Formula  Space group  Case  Theory  Remark  Result
MgLaCu₂Al  I4̄m2, no. 119  -  HSE  -  DOS near EF (about ±0.4 eV) 0.629 states/eV per atom
Sr₂Cu₇AgAs₄  C2/m, no. 12  close dopant pair  GGA-PBEsol  -  DOS near EF (about ±0.4 eV) 0.253 states/eV per atom; binding energy Eb of the defect pair (negative for attraction) 0.019 eV
Mg₆ZnAl  P6̄m2, no. 187  neutral Al vacancy, 48-atom supercell  HSE12s  doubtful  DOS near EF (about ±0.4 eV) 0.308 states/eV per atom
Ca₄Pd₃Cu  Pmm2, no. 25  -  DFT-LDA  -  DOS near EF (about ±0.4 eV) 0.372 states/eV per atom
Hf₃Ir₂CuAl₃  P31m, no. 157  -  HSE  -  DOS near EF (about ±0.4 eV) 0.214 states/eV per atom
FeCo₂Ge₂  Pmma, no. 51  Sb substitutional on Ge (9-fold site), with 12.5% antimony  GGA-PBEsol  -  DOS near EF (about ±0.4 eV) 0.881 states/eV per atom; degree of spin polarisation around EF -29.19 %; M_tot per cell 9.856 μ_B; highest spin magnetic moment among all atomic sites 2.170 μ_B
rock-salt lanthanum monoantimonide  -  neutral Sb vacancy, 32-atom supercell  r²SCAN  -  DOS near EF (about ±0.4 eV) 0.298 states/eV per atom
Rb₂WClBr₅  I4mm, no. 107  Se substitutional on Br (site 1 of 2), sublattice concentration 1/20  GGA-PBEsol  -  DOS near EF (about ±0.4 eV) 0.696 states/eV per atom
W₈Mo  I4/mmm, no. 139  neutral antisite Mo on the W sublattice (next to 2 Mo and 6 W), 27-atom supercell  GGA-PBEsol  -  DOS near EF (about ±0.4 eV) 0.534 states/eV per atom
Ca3PtZn3  P-1  Cu substituting for Zn (9-fold site), 1 in 12  BEEF-vdW  -  DOS near EF (about ±0.4 eV) 0.591 states/eV per atom
Sr2Ag4In3Al  P-4m2  neutral In-on-Ag antisite (site 1 of 3), 30-atom cell  HSE  -  DOS near EF (about ±0.4 eV) 0.410 states/eV per atom
Zr₂N  P3̄m1, no. 164  neutral C interstitial defect, 27-atom supercell  GGA-PBEsol  -  DOS near EF (about ±0.4 eV) 0.645 states/eV per atom
tungsten diphosphide  Cmc2₁, no. 36  Li substitutional on W, with 8.33% lithium  HSE  -  DOS near EF (about ±0.4 eV) 0.144 states/eV per atom
VTaC₂  P4mm, no. 99  -  HSE  -  DOS near EF (about ±0.4 eV) 0.339 states/eV per atom
Ni₃Cu₅  Cmmm, no. 65  -  PBEsol+SOC  doubtful: the average over energy may be far from the value at the Fermi level itself, and can even change the other way  DOS near EF (about ±0.4 eV) 1.072 states/eV per atom
Sc2PAs  R-3m  neutral Li interstitial, 28-atom cell  HISS  -  DOS near EF (about ±0.4 eV) 0.102 states/eV per atom
Zr2SbP  P63/mmc  Sc substituting for Zr, 1 in 16  r²SCAN  -  DOS near EF (about ±0.4 eV) 0.351 states/eV per atom
W₂IrCo  P4/mmm, no. 123  Cu substitutional on Co, sublattice concentration 1/8  HSEsol  -  DOS near EF (about ±0.4 eV) 0.358 states/eV per atom
C54 titanium disilicide  -  -  TM  -  DOS near EF (about ±0.4 eV) 0.367 states/eV per atom
InSn₃  I4/mmm, no. 139  -  MS-PBEl  -  DOS near EF (about ±0.4 eV) 0.514 states/eV per atom
Ca₂IrPt₃Si₄  C222, no. 21  Zr substitutional on Ca, sublattice concentration 1/6  r2SCAN+rVV10+SOC  -  DOS near EF (about ±0.4 eV) 0.345 states/eV per atom
Sn₃Ge₅Si₄  Pm, no. 6  B substitutional on Si (next to 3 Ge and 1 Si), with 12.5% boron  HSE  -  DOS near EF (about ±0.4 eV) 0.113 states/eV per atom
YAlSi  P31m, no. 157  neutral O interstitial defect, 27-atom supercell  DFT-LDA  -  DOS near EF (about ±0.4 eV) 0.410 states/eV per atom
TiAl2  I41/amd  V substituting for Ti, 1 in 8  HSE  -  DOS near EF (about ±0.4 eV) 0.360 states/eV per atom